strained cells' stresses (r2SCAN) predicts that Y3AgCuAuTe6 (P3, trigonal) (temperature: 900, bands: hse06, carriers: holes, doping: 19) has an AMSET input longitudinal modulus of 75 GPa.
r2SCAN meta-GGA gives Co5Ir (P-62m) a net spin moment of 1.63 Bohr magnetons per atom.
r2SCAN meta-GGA predicts that mercurous molybdate (011) (P21/c, monoclinic) has a specific surface energy of 0.23 J/m².
r2SCAN meta-GGA predicts that Mg2Al2O5 (P-3m1, trigonal) has a bulk modulus K of 99 GPa.
r2SCAN+rVV10 predicts that MgGaSiAs3 (C2221, orthorhombic) has a bulk modulus K of 69 GPa.
r2SCAN+rVV10 gives HfSn2S4 (Pnma) a theoretical band gap of 1.13 eV.
r2SCAN+rVV10 gives Cs2Te2S (P21, monoclinic) a modulus of rigidity (G) of 8 GPa and a Young's modulus of 20 GPa.
r2SCAN+rVV10 predicts that CuHgCdZnAlTe5 (P1, triclinic) has a modulus of rigidity (G) of 20 GPa and a Young's modulus of 53 GPa.
r2SCAN+rVV10 predicts that NbVTe2Cl6O2F8 (Cm, monoclinic) has a calculated density of 3.63 g/cm3, an E_compound − E_competing phases of 34 meV atom⁻¹ and a cohesive energy of 3.97 eV/atom.
r2SCAN meta-GGA predicts that In2Sn2Bi (Cmcm, orthorhombic) has a modulus of rigidity (G) of 9 GPa and a Young's modulus of 24 GPa.
r2SCAN meta-GGA predicts that Ta3Mo3N4 (P4mm, tetragonal) has a heat of formation of -0.86 eV/atom.
r2SCAN meta-GGA predicts that BPON2 (P21, monoclinic) has a mean atomic volume of 9.1 Å^3/atom.
r2SCAN meta-GGA predicts that YMg9 (Cmmm, orthorhombic) has a calculated density of 2.16 g/cm3, an E_compound − E_competing phases of 14 meV atom⁻¹, a cohesive energy of 1.98 eV/atom and an electronic density of states at the Fermi level N(E_F) of 0.48 per eV per atom.
As measured, Zr (α (hcp), P63/mmc) has a mean surface energy of 1.9 J/m². r2SCAN+D4 predicts that the (10-12) surface of omega-Zr (P6/mmm) has a specific surface energy of 2.02 J/m².
r2SCAN meta-GGA gives TiRu4Si3 (112) (I41/amd, tetragonal) a specific surface energy of 2.33 J/m².
r2SCAN meta-GGA gives LiAg3In4Te8 (P-4) a modulus of rigidity (G) of 13 GPa and a Young's modulus of 36 GPa.
r2SCAN meta-GGA gives the (211) surface of TiWRe2 (Fm-3m) a specific surface energy of 3.69 J/m².
mBJ gives Ba5PrCoHf5O18 (R3, rhombohedral) (remark: 4f levels left out) a theoretical E_g (mBJ) of 3.94 eV.
HSE06 hybrid DFT gives TmCuMgS3 (R3m) (remark: 4f levels left out) a theoretical lowest direct bandgap of 3.16 eV and a theoretical band-gap energy (incl. SOC) of 2.46 eV.
HSE06, on the structure from r2SCAN+U gives AlCrV2O8 (C2/m) an ε_∞ of 4.20.
G0W0 with the Bethe-Salpeter equation (from r2SCAN) gives PdRe2O8 (C2221, orthorhombic) a theoretical E_g^opt (G0W0+BSE) of 1.86 eV, a lowest direct excitonic transition energy from G₀W₀ and the Bethe–Salpeter equation of 1.88 eV and an E_b (lowest singlet exciton, G0W0 QP levels) of 1.29 eV.
r2SCAN meta-GGA predicts that kesterite Ag2ZnSiSe4 has a modulus of rigidity (G) of 15 GPa and a Young's modulus of 42 GPa.
r2SCAN meta-GGA predicts that YMg3Si4 (Amm2, orthorhombic) has a calculated density of 2.87 g/cm3, an E_compound − E_competing phases of 190 meV atom⁻¹, a cohesive energy of 3.66 eV/atom and an electronic density of states at the Fermi level N(E_F) of 0.39 per eV per atom.
r2SCAN+rVV10 predicts that LiInTe2 (P-4m2) has a bulk modulus K of 30 GPa.